r2SCAN run on Ti substituting for Si at the coincidence interface of C54 TiSi2(001) with N-terminated TiN(111), 1.38 nm² per antisite atom, 7:19 coincidence of surface unit cells, 4.2° in-plane rotation, strain in TiN of -3.1% and -3.6%, a-axis shortest and c-axis longest (remark: this method missed its lab check; an idealized interface, with no sites tried inside the TiN; the fracture surfaces are metastable; the host has moments that may be an artifact; the conductor would break within itself first) finished: work-of-separation change per antisite atom, Rice–Wang, TiSi2 fracture surface (embrittling if negative) = 1.79 eV, antisite-induced change in the work of separation per area, TiSi2 fracture surface = 0.21 J/m2
RPBE run on Si substituting for Ni at the coincidence interface of Si-terminated NiSi2(111) with O-terminated α-quartz SiO2(0001), 1 antisite/0.88 nm², 7:4 surface-cell match, twist angle 19.1°, strain in SiO2 of 2.4% and 2.4% (remark: the same calculation in r2SCAN missed its lab check; an idealized interface, with no sites tried inside the SiO2; the partner has distorted; the conductor would break within itself first; the bare oxygen-rich face may have a lower form) finished: work-of-separation change per antisite atom, Rice–Wang, NiSi2 fracture surface (embrittling if negative) = -1.30 eV